DFT results

Calculations on W4O7 (Fd-3m) with r2SCAN+U yield a shear modulus of elasticity of 137 GPa and an elastic modulus of 351 GPa.